Crystal; System; Theory; Remark; Result
amorphous InGaZnO_x (In/Ga/Zn molar ratio 5/1/6); "Zn atom (bonded to 4 O; 3.11 Å from the defect) at an O vacancy holding one H (charge +1; as H on metal; the missing O was bonded to 2 In and 1 Ga; nearest metals Ga at 1.8 Å, In at 2.5 Å, In at 2.5 Å, Zn at 3.2 Å and In at 3.6 Å)"; r2SCAN meta-GGA; "not checked against measurements; a learned potential made the glass; without the cell's charged background, about 0.2 eV higher per unit of positive charge; with the core hole its sign may differ"; "Zn 1s BE shift (initial state only) vs. mean Zn BE of the defect-free film 0.04 eV; initial-state ΔBE(Zn 1s) vs. the same atom without the defect -0.02 eV"
amorphous In-Ga-Zn oxide (In:Ga:Zn = 2:3:1); "Zn atom (bonded to 4 O; 3.18 Å from the defect) at interstitial H (charge -1; as H on metal; nearest metals In at 2.0 Å, In at 2.0 Å, Ga at 2.6 Å, Zn at 3.2 Å and In at 3.3 Å)"; r2SCAN meta-GGA; "not checked against measurements; a learned potential made the glass; usually not the lowest form at this charge; without the cell's charged background, about 0.2 eV higher per unit of positive charge; with the core hole its sign may differ"; "Zn 1s BE shift (initial state only) vs. mean Zn BE of the defect-free film 0.20 eV; initial-state ΔBE(Zn 1s) vs. the same atom without the defect 0.07 eV"
amorphous InGaZnO_x (In/Ga/Zn molar ratio 2/1/3); "Zn atom (bonded to 3 O; to 4 O without the defect; 2.57 Å from the defect) at an O vacancy holding two H (charge +2; as one H on metal and a hydroxyl; the missing O was bonded to 2 In and 2 Zn; nearest metals In at 2.1 Å, In at 2.2 Å, Zn at 2.6 Å, Zn at 3.1 Å and Zn at 3.2 Å)"; r2SCAN meta-GGA; "not checked against measurements; a learned potential made the glass; without the cell's charged background, about 0.2 eV higher per unit of positive charge; with the core hole its sign may differ"; "Zn 1s BE shift (initial state only) vs. mean Zn BE of the defect-free film 1.15 eV; initial-state ΔBE(Zn 1s) vs. the same atom without the defect 0.83 eV"
amorphous InGaZnO_x (In/Ga/Zn molar ratio 1/3/6); "Zn atom (bonded to 4 O; 3.69 Å from the defect) at interstitial H (charge -1; as H on metal; nearest metals Zn at 1.7 Å, Ga at 1.7 Å, Zn at 2.5 Å, Zn at 2.9 Å and Zn at 3.1 Å)"; r2SCAN meta-GGA; "not checked against measurements; a learned potential made the glass; usually not the lowest form at this charge; without the cell's charged background, about 0.2 eV higher per unit of positive charge; with the core hole its sign may differ"; "Zn 1s BE shift (initial state only) vs. mean Zn BE of the defect-free film -0.14 eV; initial-state ΔBE(Zn 1s) vs. the same atom without the defect -0.10 eV"
amorphous Ga-Zn oxide (Ga:Zn = 1:1); "Zn atom (bonded to 4 O; 3.36 Å from the defect) at interstitial H (charge +1; as a hydroxyl; nearest metals Ga at 2.4 Å, Zn at 2.6 Å, Ga at 3.2 Å, Zn at 3.4 Å and Zn at 3.6 Å)"; r2SCAN meta-GGA; "not checked against measurements; a learned potential made the glass; includes a lasting rearrangement of the glass; without the cell's charged background, about 0.2 eV higher per unit of positive charge; with the core hole its sign may differ"; "Zn 1s BE shift (initial state only) vs. mean Zn BE of the defect-free film 0.20 eV; initial-state ΔBE(Zn 1s) vs. the same atom without the defect 0.07 eV"
amorphous Ga-Zn mixed oxide with a molar Ga-to-Zn ratio of 1:5; "Zn atom (bonded to 4 O; 3.20 Å from the defect) at interstitial H (charge -1; as H on metal; nearest metals Zn at 1.7 Å, Zn at 1.8 Å, Zn at 2.9 Å, Zn at 3.0 Å and Ga at 3.1 Å)"; r2SCAN meta-GGA; "not checked against measurements; a learned potential made the glass; usually not the lowest form at this charge; without the cell's charged background, about 0.2 eV higher per unit of positive charge; with the core hole its sign may differ"; "Zn 1s BE shift (initial state only) vs. mean Zn BE of the defect-free film -0.05 eV; initial-state ΔBE(Zn 1s) vs. the same atom without the defect 0.07 eV"
amorphous InGaZnO_x (In/Ga/Zn molar ratio 1/2/1); "Zn atom (bonded to 5 O; to 4 O without the defect; 3.34 Å from the defect) at interstitial H (charge -1; as H on metal; nearest metals Ga at 1.6 Å, Zn at 2.6 Å, Ga at 2.8 Å, Zn at 2.9 Å and In at 3.0 Å)"; r2SCAN meta-GGA; "not checked against measurements; a learned potential made the glass; usually not the lowest form at this charge; includes a lasting rearrangement of the glass; without the cell's charged background, about 0.2 eV higher per unit of positive charge; with the core hole its sign may differ"; "Zn 1s BE shift (initial state only) vs. mean Zn BE of the defect-free film 0.39 eV; initial-state ΔBE(Zn 1s) vs. the same atom without the defect -0.21 eV"
amorphous In-Zn oxide (In:Zn = 1:2); "Zn atom (bonded to 5 O; 3.14 Å from the defect) at an O vacancy (charge 0; the missing O was bonded to 2 In and 2 Zn; nearest metals Zn at 1.5 Å, Zn at 1.6 Å, In at 2.3 Å, In at 2.6 Å and Zn at 2.9 Å)"; r2SCAN meta-GGA; "not checked against measurements; a learned potential made the glass; with the core hole its sign may differ"; "Zn 1s BE shift (initial state only) vs. mean Zn BE of the defect-free film -0.27 eV; initial-state ΔBE(Zn 1s) vs. the same atom without the defect 0.04 eV"
amorphous In-Zn oxide (In:Zn = 1:5); "Zn atom (bonded to 5 O; 3.67 Å from the defect) at an O vacancy (charge +2; the missing O was bonded to 1 In and 3 Zn; nearest metals Zn at 2.4 Å, Zn at 2.5 Å, Zn at 2.7 Å, Zn at 3.1 Å and In at 3.1 Å)"; r2SCAN meta-GGA; "not checked against measurements; a learned potential made the glass; includes a lasting rearrangement of the glass; without the cell's charged background, about 0.2 eV higher per unit of positive charge; with the core hole its sign may differ"; "Zn 1s BE shift (initial state only) vs. mean Zn BE of the defect-free film -0.18 eV; initial-state ΔBE(Zn 1s) vs. the same atom without the defect 0.19 eV"
amorphous Ga-Zn mixed oxide with a molar Ga-to-Zn ratio of 1:2; "Zn atom (bonded to 4 O; 3.92 Å from the defect) at an O vacancy (charge +2; the missing O was bonded to 1 Ga and 3 Zn; nearest metals Zn at 2.1 Å, Zn at 2.3 Å, Zn at 2.5 Å, Ga at 3.1 Å and Zn at 3.3 Å)"; r2SCAN meta-GGA; "not checked against measurements; a learned potential made the glass; includes a lasting rearrangement of the glass; without the cell's charged background, about 0.2 eV higher per unit of positive charge; with the core hole its sign may differ"; "Zn 1s BE shift (initial state only) vs. mean Zn BE of the defect-free film 0.21 eV; initial-state ΔBE(Zn 1s) vs. the same atom without the defect 0.18 eV"
amorphous In-Zn mixed oxide with a molar In-to-Zn ratio of 2:1; "Zn atom (neighbours O at 1.89, 1.89, 1.91 and 2.47 Å; nearest metal Zn at 3.02 Å), defect-free, quenched sample 3"; r2SCAN meta-GGA; "not checked against measurements; a learned potential made the glass"; Zn 1s BE shift (initial state only) vs. mean Zn BE of the defect-free film 0.62 eV
amorphous Ga-Zn mixed oxide with a molar Ga-to-Zn ratio of 5:1; "Zn atom (bonded to 5 O; to 6 O without the defect; 2.72 Å from the defect) at interstitial H (charge -1; as a hydroxyl; nearest metals Ga at 2.4 Å, Ga at 2.6 Å, Zn at 2.7 Å, Ga at 3.0 Å and Ga at 3.2 Å)"; r2SCAN meta-GGA; "not checked against measurements; a learned potential made the glass; metals trap two of the electrons; includes a lasting rearrangement of the glass; without the cell's charged background, about 0.2 eV higher per unit of positive charge; with the core hole its sign may differ"; "Zn 1s BE shift (initial state only) vs. mean Zn BE of the defect-free film 0.11 eV; initial-state ΔBE(Zn 1s) vs. the same atom without the defect 0.11 eV"
amorphous In-Ga-Zn oxide (In:Ga:Zn = 1:3:2); "Zn atom (bonded to 4 O; 2.67 Å from the defect) at interstitial H (charge +1; as a hydroxyl; nearest metals Ga at 2.3 Å, Zn at 2.4 Å, Zn at 2.5 Å, Zn at 2.7 Å and Ga at 2.9 Å)"; r2SCAN meta-GGA; "not checked against measurements; a learned potential made the glass; includes a lasting rearrangement of the glass; without the cell's charged background, about 0.2 eV higher per unit of positive charge; with the core hole its sign may differ"; "Zn 1s BE shift (initial state only) vs. mean Zn BE of the defect-free film 0.43 eV; initial-state ΔBE(Zn 1s) vs. the same atom without the defect 0.18 eV"
amorphous In-Zn mixed oxide with a molar In-to-Zn ratio of 5:1; "Zn atom (bonded to 5 O; 3.16 Å from the defect) at an O vacancy holding one H (charge +1; as H on metal; the missing O was bonded to 2 In and 1 Zn; nearest metals Zn at 1.9 Å, In at 2.2 Å, In at 2.5 Å, Zn at 3.2 Å and In at 3.2 Å)"; r2SCAN meta-GGA; "not checked against measurements; a learned potential made the glass; without the cell's charged background, about 0.2 eV higher per unit of positive charge; with the core hole its sign may differ"; "Zn 1s BE shift (initial state only) vs. mean Zn BE of the defect-free film -0.04 eV; initial-state ΔBE(Zn 1s) vs. the same atom without the defect 0.14 eV"
amorphous In-Zn mixed oxide with a molar In-to-Zn ratio of 1:3; "Zn atom (bonded to 4 O; 3.04 Å from the defect) at two interstitial H from a split H2 (charge 0; as one H on metal and a hydroxyl; the metals nearest to either H are Zn at 1.6 Å, Zn at 1.7 Å, Zn at 2.5 Å, Zn at 2.5 Å and In at 2.7 Å)"; r2SCAN meta-GGA; "not checked against measurements; a learned potential made the glass; includes a lasting rearrangement of the glass; with the core hole its sign may differ"; "Zn 1s BE shift (initial state only) vs. mean Zn BE of the defect-free film 0.00 eV; initial-state ΔBE(Zn 1s) vs. the same atom without the defect 0.33 eV"
amorphous InGaZnO_x (In/Ga/Zn molar ratio 2/1/2); "Zn atom (bonded to 4 O; 2.80 Å from the defect) at interstitial H (charge -1; as H on metal; nearest metals In at 1.8 Å, In at 2.2 Å, Ga at 2.7 Å, Zn at 2.8 Å and Ga at 2.9 Å)"; r2SCAN meta-GGA; "not checked against measurements; a learned potential made the glass; usually not the lowest form at this charge; without the cell's charged background, about 0.2 eV higher per unit of positive charge; with the core hole its sign may differ"; "Zn 1s BE shift (initial state only) vs. mean Zn BE of the defect-free film -0.20 eV; initial-state ΔBE(Zn 1s) vs. the same atom without the defect -0.09 eV"
amorphous Ga-Zn mixed oxide with a molar Ga-to-Zn ratio of 2:1; "Zn atom (bonded to 4 O; to 3 O without the defect; 3.12 Å from the defect) at interstitial H (charge -1; as a hydroxyl; nearest metals Ga at 2.4 Å, Zn at 2.6 Å, Zn at 2.7 Å, Zn at 3.1 Å and Ga at 3.2 Å)"; r2SCAN meta-GGA; "not checked against measurements; a learned potential made the glass; metals trap two of the electrons; without the cell's charged background, about 0.2 eV higher per unit of positive charge; with the core hole its sign may differ"; "Zn 1s BE shift (initial state only) vs. mean Zn BE of the defect-free film 0.18 eV; initial-state ΔBE(Zn 1s) vs. the same atom without the defect -0.60 eV"
InGaZnO4 in a low-density amorphous state at 4.75 g/cm³; "Zn atom (bonded to 3 O and 1 H; to 4 O without the defect; 1.87 Å from the defect) at an O vacancy holding two H (charge 0; as two H on metals; the missing O was bonded to 1 In and 3 Zn; nearest metals Zn at 1.8 Å, In at 1.9 Å, Zn at 2.0 Å, Zn at 3.2 Å and Zn at 3.2 Å)"; r2SCAN meta-GGA; "not checked against measurements; a learned potential made the glass; includes a lasting rearrangement of the glass; with the core hole its sign may differ"; "Zn 1s BE shift (initial state only) vs. mean Zn BE of the defect-free film 0.94 eV; initial-state ΔBE(Zn 1s) vs. the same atom without the defect 0.72 eV"
amorphous InGaZnO_x (In/Ga/Zn molar ratio 3/1/1); "Zn atom (bonded to 4 O and 1 H; to 4 O without the defect; 1.99 Å from the defect) at an O vacancy with one H 2.2 Å away (charge -1; as H on metal; the missing O was bonded to 4 In; the metals nearest to the vacant site are In at 1.8 Å, In at 2.0 Å, In at 2.4 Å, In at 2.6 Å and In at 3.7 Å)"; r2SCAN meta-GGA; "not checked against measurements; a learned potential made the glass; it may ionize in a larger cell; metals trap two of the electrons, and in HSE06 such forms are almost never as stable as charge +1; without the cell's charged background, about 0.2 eV higher per unit of positive charge; with the core hole its sign may differ"; "Zn 1s BE shift (initial state only) vs. mean Zn BE of the defect-free film 0.01 eV; initial-state ΔBE(Zn 1s) vs. the same atom without the defect -0.06 eV"
amorphous InGaZnO_x (In/Ga/Zn molar ratio 1/1/4); "Zn atom (neighbours O at 1.87, 1.88 and 1.96 Å; nearest metal Zn at 2.86 Å; 2.35 Å from the defect) at an O vacancy (charge +2; the missing O was bonded to 1 Ga and 2 Zn; nearest metals Zn at 2.1 Å, Zn at 2.3 Å, Ga at 2.9 Å, Zn at 3.1 Å and Zn at 3.2 Å)"; r2SCAN meta-GGA; "not checked against measurements; a learned potential made the glass; without the cell's charged background, about 0.2 eV higher per unit of positive charge; with the core hole its sign may differ"; "Zn 1s BE shift (initial state only) vs. mean Zn BE of the defect-free film 0.80 eV; initial-state ΔBE(Zn 1s) vs. the same atom without the defect 0.67 eV"
amorphous InGaZnO_x (In/Ga/Zn molar ratio 10/1/1); "Zn atom (bonded to 4 O; 3.41 Å from the defect) at an O vacancy (charge +2; the missing O was bonded to 4 In; nearest metals In at 2.1 Å, In at 2.2 Å, In at 2.5 Å, In at 2.6 Å and Zn at 3.4 Å)"; r2SCAN meta-GGA; "not checked against measurements; a learned potential made the glass; without the cell's charged background, about 0.2 eV higher per unit of positive charge; with the core hole its sign may differ"; "Zn 1s BE shift (initial state only) vs. mean Zn BE of the defect-free film -0.11 eV; initial-state ΔBE(Zn 1s) vs. the same atom without the defect 0.18 eV"
amorphous InGaZnO_x (In/Ga/Zn molar ratio 4/1/1); "Zn atom (bonded to 4 O; 3.76 Å from the defect) at an O vacancy holding one H (charge +1; as H on metal; the missing O was bonded to 3 In; nearest metals In at 2.1 Å, In at 2.2 Å, In at 2.2 Å, In at 3.0 Å and In at 3.5 Å)"; r2SCAN meta-GGA; "not checked against measurements; a learned potential made the glass; without the cell's charged background, about 0.2 eV higher per unit of positive charge; with the core hole its sign may differ"; "Zn 1s BE shift (initial state only) vs. mean Zn BE of the defect-free film 0.30 eV; initial-state ΔBE(Zn 1s) vs. the same atom without the defect 0.17 eV"
amorphous In-Zn oxide (In:Zn = 1:1); "Zn atom (bonded to 4 O; 3.65 Å from the defect) at interstitial H (charge -1; as H on metal; nearest metals In at 1.9 Å, Zn at 2.0 Å, In at 2.2 Å, In at 3.0 Å and In at 3.4 Å)"; r2SCAN meta-GGA; "not checked against measurements; a learned potential made the glass; usually not the lowest form at this charge; includes a lasting rearrangement of the glass; without the cell's charged background, about 0.2 eV higher per unit of positive charge; with the core hole its sign may differ"; "Zn 1s BE shift (initial state only) vs. mean Zn BE of the defect-free film 0.22 eV; initial-state ΔBE(Zn 1s) vs. the same atom without the defect -0.07 eV"